[BLYP] orthorhombic WNb (space group Cmmm): DOS within ~0.4 eV of EF = 0.714 states/eV per atom
[HSE06] monoclinic PtNiMg4S8 (space group C2/m), under uniaxial strain of -1.6% in the [100] direction (remark: doubtful: the average over energy may be far from the value at the Fermi level itself, and can even change the other way): DOS within ~0.4 eV of EF = 0.158 states/eV per atom
[PBEsol] triclinic Ag3Te6BrCl2 (space group P1), pressure: 1.5 GPa (remark: doubtful: the average over energy may be far from the value at the Fermi level itself, and can even change the other way): DOS within ~0.4 eV of EF = 0.253 states/eV per atom
[PBEsol] ZrTaSiSn (space group P3m1): DOS within ~0.4 eV of EF = 0.494 states/eV per atom
[r2SCAN] CoRh2Te2Se2 (space group Imma) (remark: doubtful: the average over energy may be far from the value at the Fermi level itself, and can even change the other way): DOS within ~0.4 eV of EF = 0.610 states/eV per atom
[optB88-vdW] trigonal MoW2SiC4 (space group P3m1), P3m1 chemical order, 40% hetero-pairs: DOS within ~0.4 eV of EF = 0.561 states/eV per atom
[r2SCAN] orthorhombic Al6CuRu5 (space group Cmmm): DOS within ~0.4 eV of EF = 0.529 states/eV per atom
[PBEsol] Au9In4 (space group P-43m), +3% biaxial strain in the (001) plane, other dimensions held: DOS within ~0.4 eV of EF = 0.252 states/eV per atom, E(ε) − E(0) = 25.96 meV/atom, average in-plane stress (σxx + σyy)/2 (tensile > 0) = 6.715 GPa
[HSE06+D3(BJ)] orthorhombic LuSe5 (space group Cmcm), pressure: 4.5 GPa: DOS within ~0.4 eV of EF = 0.319 states/eV per atom
[PBEsol] IrGa4Al (space group I4/mcm): DOS within ~0.4 eV of EF = 0.372 states/eV per atom, Hill-averaged shear modulus GH = 33.37 GPa, Hill-averaged Young's modulus = 90.95 GPa, elastic stiffness constant C11 = 163.1 GPa, elastic stiffness constant C12 = 59.88 GPa, elastic stiffness constant C13 = 84.43 GPa
[r2SCAN] rhombohedral Sn2Si5C6Ge (space group R3m), pressure: 7.5 GPa: DOS within ~0.4 eV of EF = 0.090 states/eV per atom
[PBEsol] Np2Te5 (space group P42/nmc), +0.5% uniaxial strain along [110]: DOS within ~0.4 eV of EF = 1.974 states/eV per atom, spin polarization ratio near the Fermi energy = 87.47 %, E(ε) − E(0) = 0.090 meV/atom, stress along the uniaxial loading direction (positive for tension) = 0.264 GPa